{"compound": "CoKF3", "space_group": "No. 123", "system": "+1.5% [001] uniaxial strain", "method": "DFT-LDA", "magnetization M [Bohr magnetons per atom]": 0.00}
{"compound": "CoFe6Si", "space_group": "No. 123", "method": "DFT (PBEsol)", "magnetization M [Bohr magnetons per atom]": 1.75}
{"compound": "MnCo3Pt2Ni2", "space_group": "P-4m2", "system": "at 12 GPa", "method": "DFT (PBEsol)", "magnetization M [Bohr magnetons per atom]": 1.20}
{"compound": "Pd7Co", "space_group": "No. 225", "system": "in the CoFe7 lattice", "method": "r2SCAN meta-GGA", "magnetization M [Bohr magnetons per atom]": 0.52}
{"compound": "D019 WCo3", "space_group": "P63/mmc", "system": "-1.2% biaxial strain in the (0001) plane", "method": "r2SCAN meta-GGA", "magnetization M [Bohr magnetons per atom]": 0.45}
{"compound": "MgReS4", "space_group": "Cmmm", "method": "MGGAC", "magnetization M [Bohr magnetons per atom]": 0.15}
{"compound": "InFe2Hf", "space_group": "No. 123", "system": "in the TiFe2In lattice", "method": "WC", "magnetization M [Bohr magnetons per atom]": 0.24}
{"compound": "Ba2VO3", "space_group": "C2/m", "method": "DFT (PBEsol)", "magnetization M [Bohr magnetons per atom]": 0.00}
{"compound": "Zn4CoIr7", "space_group": "C2", "method": "HSE06 hybrid DFT", "magnetization M [Bohr magnetons per atom]": 0.17}
{"compound": "MnMgTeO6", "space_group": "No. 149", "system": "under 4 GPa pressure", "method": "DFT (PBEsol)", "remark": "not the ground state", "magnetization M [Bohr magnetons per atom]": 0.33}
{"compound": "In3AuPt2Gd3", "space_group": "No. 189", "method": "DFT (PBEsol)", "magnetization M [Bohr magnetons per atom]": 2.36}
{"compound": "ScTiFe2C", "space_group": "P4/mmm", "system": "on the lattice of ScMnFe2C", "method": "OFR2", "magnetization M [Bohr magnetons per atom]": 0.00}